DFT results

Calculations on Hf on Al's site in wurtzite AlN (P63mc) (charge -1, spin 1, about Cs symmetry, nucleus: Al with 4 N at 1.90 to 1.94 Å, 2.9 Å from the atom with the most spin, mean of 2 alike) with HSE06 (remark: the ground state is unsure) yield a quadrupole coupling eQVzz/h of ²⁷Al of -3.66 MHz, a field-gradient asymmetry η of 0.57, a net spin on the atom (in its Voronoi cell) of 0.159 electrons, a net s spin on the atom (in its PAW sphere) of 0.002 electrons, a net p spin on the atom (in its PAW sphere) of 0.017 electrons and a net d spin on the atom (in its PAW sphere) of 0.017 electrons.
With HSE06, we obtain for substitutional C on the Al site neighboring substitutional C on the Al site in corundum (Al2O3) (charge +3, spin 1/2, about C1 symmetry, nucleus: Al with 6 O at 1.83 to 2.00 Å, 1.89 Å from the atom with the most spin) a quadrupole coupling eQVzz/h of ²⁷Al of -2.43 MHz, a field-gradient asymmetry η of 0.65, a net spin on the atom (in its Voronoi cell) of -0.008 electrons, a net s spin on the atom (in its PAW sphere) of -0.003 electrons, a net p spin on the atom (in its PAW sphere) of -0.005 electrons and a net d spin on the atom (in its PAW sphere) of -0.002 electrons.